Computed values

When perovskite SrTiO3 with 1 Ba for Sr in 4 formula units ((111) film clamped to the lattice of SrRuO3, space group Pm, pseudocubic axes a ≤ b ≤ c) is calculated with DFT (LDA) (remark: the same calculation in PBEsol on the r2SCAN+rVV10 structure missed its lab check; for one orientation of the dopants; its symmetry isn't settled), the ε∞,aa is 6.41, the high-frequency dielectric constant along b is 6.36 and the ε^∞_cc is 6.36. When interstitial Mn in diamond cubic Si (space group Fd-3m) (charge +1, spin 2, about C3v symmetry, nucleus: Si with 4 Si at 2.35 to 2.43 Å and 1 Mn at 2.40 Å, 2.4 Å from the atom with the most spin) is calculated with PBEsol on HSE06 geometries (remark: the isotropic part lacks core polarization), the isotropic hyperfine interaction with the ²⁹Si nucleus is 12.3 MHz and the ²⁹Si anisotropic hyperfine parameter b (with A∥ = a + 2b) is 1.45 MHz. We ran harmonic transition-state theory on RPBE//rev-vdW-DF2 on the reaction Mo(NH2)(CO)2* → Mo(NH)(CO)2* + H* on Mo/N-terminated β-Mo2N(001) (remark: the surface itself rearranges) and found that its log10 k_fwd (s⁻¹) at 200 °C is -10.8, its log10 k_fwd (s⁻¹) at 300 °C is -6.7 and its log10 k_fwd (s⁻¹) at 400 °C is -3.8. When As dopant on the N sublattice at the (10-10)-plane 180° domain wall in wurtzite GaN (IDB* zigzag inversion boundary, net charge 0 on the defect, defect density on the wall 1 per 99 Å², wall moving as a whole flat front) is calculated with PBEsol on r2SCAN+rVV10 geometries (remark: not checked against measurements), the migration barrier for the domain-wall step through the defect, easier direction is 3.366 eV, the domain-wall step barrier through the defect, harder direction is 3.407 eV, the overall migration barrier of the domain wall past the defect in the easier direction is 3.527 eV, the overall energy barrier for the domain wall to pass the defect, harder direction is 3.549 eV and the barrier to domain-wall motion in the defect-free reference, same wall area is 3.305 eV. We ran ωB97M(2)//PBE0-D3(BJ) on the gas-phase reaction Pt(C5Me5)Me3 → Pt(C5Me5)Me2 + Me (remark: not checked against measurements) and found that its BDE at 298 K is 229.9 kJ mol⁻¹. We ran DFT-HSE06 on (Ca, Nb) co-doped monoclinic HfO2 (P21/c) with 3.12% Ca and 6.25% Nb on the cation sites (σ = 0, single SQS configuration, Hf29Nb2CaO64) (remark: not checked against measurements) and found that its smallest pseudocubic lattice constant is 5.125 Å, its length of the middle pseudocubic axis is 5.174 Å and its long-axis lattice parameter of the pseudocubic cell is 5.302 Å. We ran r2SCAN+rVV10 on the reaction Hf(MeCp)2Me(OMe) → Hf(MeCp)2(OMe)* + Me* (Hf(MeCp)2Me(OMe) = methoxo(methyl)bis(methylcyclopentadienyl)hafnium) at a full inhibitor layer of acetylacetone (enol) (bound by Hacac → C5H7O2* + ½ H2; 2.7 per nm²), less one molecule per cell, on bare Cu(111) surface (A = 1.48 nm² per cell) (remark: not checked against measurements; a lower path may exist; from a constrained structure, not a true saddle; the inhibitors move aside, over an unknown barrier) and found that its transition-state energy relative to the separated reactants is 0.24 eV, its activation energy from the adsorbed state is 1.43 eV and its ΔETS = ETS(with inhibitor) − ETS(without inhibitor), best site on each surface is 0.87 eV. When the gas-phase dissociative ionization e⁻ + MgCp(SMe) → Mg(SMe)⁺ + Cp + 2 e⁻ is calculated with ωB97M-V//ωB97X-D3(BJ) (remark: not checked against measurements), the 0 K thermochemical threshold energy is 10.58 eV. We ran CCSD(T)//PBE0-D3(BJ) on the gas-phase reaction Zn(nPr)Cl → ZnHCl + propene (remark: not checked against measurements) and found that its ΔrH(298 K) is 107.8 kJ mol⁻¹. When regular network O atom close to the interface of amorphous Al2O3 on amorphous InGaZnO4 (2.0 Å into the amorphous Al2O3 from interface 2, total charge +1, reaction: O-H → H on another O, sought towards the channel's middle) is calculated with HSE06 + transition-state theory with a kT/h prefactor (remark: one path at one site in one model; not checked against measurements), the log10 of the ZPE-corrected forward rate constant in s⁻¹ at 125 °C is 9.8 and the log10 of the ZPE-corrected forward rate constant in s⁻¹ at 400 °C is 11.3. We ran DFT-r2SCAN on Nb (space group Im-3m, no. 229) and found that its bulk DOS at the Fermi level is 1.43 states/(eV atom). When the reaction Hf(OtBu)4 → C16H35HfO4* + H* (by C-H scission; Hf(OtBu)4 = tetrakis(tert-butoxo)hafnium) at a full inhibitor layer of pyridine (bound by pyridine → C5H4N* + ½ H2; 4.7 per nm²) on bare W(110) (1.48 nm² cell, gas at 10 Pa) is calculated with transition-state theory on r2SCAN+rVV10 (remark: not checked against measurements; assumes that the H is carried off; the inhibitors move aside, over an unknown barrier; with estimated vibrations), the lg(r_net / s⁻¹) per site, competing pathways excluded, T = 150 °C is -29.6, the lg(r_net / s⁻¹) per site, competing pathways excluded, T = 250 °C is -25.4 and the lg(r_net / s⁻¹) per site, competing pathways excluded, T = 350 °C is -22.5. We ran PBEsol on r2SCAN geometries on Cu diffusion by exchange with a vacancy in C1 Hf1 (space group Fm-3m, no. 225) (replacing hafnium, with a hafnium-site vacancy as its partner) (remark: the same calculation in r2SCAN missed its lab check; a lower path may be missing) and found that its activation energy for diffusion with a frozen-in vacancy concentration is 2.06 eV. When electron-impact ion-pair formation from gas-phase HSCH2CH2SH yielding rearranged CH2CH2SH⁺ and the SH⁻ anion (parent molecule: 1,2-ethanedithiol) is calculated with PBE0-D3(BJ)//ωB97X-D3(BJ) (remark: not checked against measurements), the 0 K thermochemical threshold energy is 7.57 eV. When HN(CH3)2/Ru(10-11) is calculated with r2SCAN+rVV10//rev-vdW-DF2 (remark: the same calculation in rev-vdW-DF2 missed its lab check), the chemisorption or physisorption energy (negative if bound) is -1.69 eV and the formation energy referenced to gas-phase CH4, NH3 and H2 is 0.43 eV. We ran r2SCAN+rVV10 on the otherwise clean (10-10) surface of wurtzite ZnO at an adsorbed hydrogen coverage of 4.5 atoms nm⁻² (surface area of 1.34 nm² per cell) (remark: from a provisional projection) and found that its ICOHP_avg,before of retained Zn–O back bonds for surface Zn that ends up bonded to 1 added H is -2.41 eV and its mean ICOHP per intact Zn–O back bond in the modified surface, surface Zn carrying 1 added H is -1.51 eV.